{"formula": "Rb2IrBr2F4", "sg": "I4/mmm, no. 139", "xc": "r²SCAN shifted to the HSE06 gap", "ordinary refractive index at 589 nm": 1.68, "refractive index at 589 nm for light polarized along c": 1.97}
{"formula": "lutetium tungsten oxide Lu6WO12", "sg": "R-3, no. 148", "xc": "r²SCAN shifted to the HSE06 gap", "ordinary refractive index at 589 nm": 2.11, "refractive index at 589 nm for light polarized along c": 2.07}
{"formula": "K3Co2Cl2F5", "sg": "Imm2", "xc": "r²SCAN+U shifted to the HSE06 gap", "n (E ∥ a, λ = 589 nm)": 1.57, "real part of the refractive index for E ∥ b at 589 nm": 1.61, "refractive index at 589 nm for light polarized along c": 1.57}
{"formula": "CdCl2-type NiO2", "xc": "r²SCAN+U+rVV10 shifted to the HSE06 gap", "ordinary refractive index at 589 nm": 3.54, "refractive index at 589 nm for light polarized along c": 2.73}
{"formula": "cesium sulfide Cs2S3", "sg": "Cmc21, no. 36", "xc": "r²SCAN+rVV10 shifted to the HSE06 gap", "n (E ∥ a, λ = 589 nm)": 2.24, "real part of the refractive index for E ∥ b at 589 nm": 1.93, "refractive index at 589 nm for light polarized along c": 2.02}
{"formula": "neodymium aluminum vanadium oxide Nd2AlVO6", "sg": "P21/c, no. 14", "xc": "r²SCAN+U shifted to the HSE06 gap", "refractive index at 589 nm nearly normal to the ab plane": 2.02, "real part of the refractive index for E ∥ b at 589 nm": 2.10, "refractive index at 589 nm in a direction 10° from the a axis": 2.11}
{"formula": "FrPuSbO6", "sg": "C2/m", "xc": "r²SCAN shifted to the HSE06 gap", "refractive index at 589 nm in a direction 59° from the a axis": 2.16, "real part of the refractive index for E ∥ b at 589 nm": 2.19, "index of refraction at 589 nm for light polarized 23° from the c-axis": 2.34}
{"formula": "Ag3GeP7", "sg": "P21/m, no. 11", "xc": "r²SCAN shifted to the HSE06 gap", "index of refraction at 589 nm for light polarized 31° from the c-axis": 4.27, "refractive index at 589 nm in a direction 14° from the a axis": 4.87, "real part of the refractive index for E ∥ b at 589 nm": 5.06}
{"formula": "AgMn2PaO6", "sg": "R3", "xc": "r²SCAN+U shifted to the HSE06 gap", "ordinary refractive index at 589 nm": 3.21, "refractive index at 589 nm for light polarized along c": 3.71}
{"formula": "Mn3Sb2O4I4", "sg": "Cmce, no. 64", "xc": "r²SCAN+U+rVV10 shifted to the HSE06 gap", "n (E ∥ a, λ = 589 nm)": 2.35, "real part of the refractive index for E ∥ b at 589 nm": 2.18, "refractive index at 589 nm for light polarized along c": 2.18}
{"formula": "Cs5SbO", "sg": "Immm, no. 71", "xc": "r²SCAN+rVV10 shifted to the HSE06 gap", "n (E ∥ a, λ = 589 nm)": 2.66, "real part of the refractive index for E ∥ b at 589 nm": 3.15, "refractive index at 589 nm for light polarized along c": 3.11}
{"formula": "MgSnSiO5", "sg": "C2/c, no. 15", "xc": "r²SCAN shifted to the HSE06 gap", "refractive index at 589 nm in a direction 11° from the a axis": 1.74, "real part of the refractive index for E ∥ b at 589 nm": 1.75, "index of refraction at 589 nm for light polarized 34° from the c-axis": 1.76}
{"formula": "Na2Y3(TeO3)4Cl3", "sg": "C2/c, no. 15", "xc": "r²SCAN shifted to the HSE06 gap", "n(589 nm) nearly ⊥ bc": 1.96, "real part of the refractive index for E ∥ b at 589 nm": 2.02, "index of refraction at 589 nm for light polarized 7° from the c-axis": 2.03}
{"formula": "Rb6UMo4O18", "sg": "C2/c", "xc": "r²SCAN shifted to the HSE06 gap", "real part of the refractive index for E ∥ b at 589 nm": 1.78, "refractive index at 589 nm nearly normal to the ab plane": 1.80, "refractive index at 589 nm in a direction 3° from the a axis": 1.80}
{"formula": "KRaBiTeO6", "sg": "P4/nmm, no. 129", "xc": "r²SCAN shifted to the HSE06 gap", "ordinary refractive index at 589 nm": 2.18, "refractive index at 589 nm for light polarized along c": 2.17}
{"formula": "NH4Au(SCN)2", "sg": "C2/c, no. 15", "xc": "r²SCAN+rVV10 shifted to the HSE06 gap", "refractive index at 589 nm in a direction 3° from the a axis": 1.90, "refractive index at 589 nm nearly normal to the ab plane": 2.14, "real part of the refractive index for E ∥ b at 589 nm": 2.30}
{"formula": "sodium technetium bromide NaTc2Br8", "sg": "P-1, no. 2", "xc": "r²SCAN+rVV10 shifted to the HSE06 gap", "refractive index at 589 nm in a direction 24° from the a axis": 2.25, "n(589 nm) at 33° from the b axis": 2.67, "index of refraction at 589 nm for light polarized 33° from the c-axis": 2.80}
{"formula": "Mn(SO4)(OH)·2H2O", "sg": "P21/c", "xc": "r²SCAN+U+rVV10 shifted to the HSE06 gap", "n(589 nm, E ⊥ ab)": 1.64, "n (E ∥ a, λ = 589 nm)": 1.77, "real part of the refractive index for E ∥ b at 589 nm": 1.88}
{"formula": "C12H10N2S6", "sg": "P-1, no. 2", "xc": "r²SCAN+rVV10 shifted to the HSE06 gap", "n(589 nm) at 39° from the b axis": 1.67, "refractive index at 589 nm in a direction 41° from the a axis": 2.01, "index of refraction at 589 nm for light polarized 33° from the c-axis": 2.31}
{"formula": "sodium thallium cobalt chloride NaTlCoCl4", "sg": "P21/m, no. 11", "xc": "r²SCAN+U+rVV10 shifted to the HSE06 gap", "real part of the refractive index for E ∥ b at 589 nm": 1.82, "refractive index at 589 nm in a direction 4° from the a axis": 1.83, "refractive index at 589 nm nearly normal to the ab plane": 1.88}
{"formula": "Li3Fe2HP4O14", "sg": "P-1, no. 2", "xc": "r²SCAN+U shifted to the HSE06 gap", "n(589 nm) at 30° from the b axis": 1.61, "index of refraction at 589 nm for light polarized 24° from the c-axis": 1.62, "n(589 nm) at 60° from the b axis": 1.66}
{"formula": "SnO(SO4)", "sg": "C2/c", "xc": "r²SCAN shifted to the HSE06 gap", "n(589 nm) nearly ⊥ bc": 1.68, "real part of the refractive index for E ∥ b at 589 nm": 1.71, "index of refraction at 589 nm for light polarized 4° from the c-axis": 1.74}
{"formula": "radium strontium telluride RaSr2Te3", "sg": "P-3m1, no. 164", "xc": "r²SCAN+rVV10 shifted to the HSE06 gap", "ordinary refractive index at 589 nm": 2.48, "refractive index at 589 nm for light polarized along c": 2.51}
{"formula": "Ra2InO3Br", "sg": "P4/nmm, no. 129", "xc": "r²SCAN shifted to the HSE06 gap", "ordinary refractive index at 589 nm": 2.03, "refractive index at 589 nm for light polarized along c": 2.02}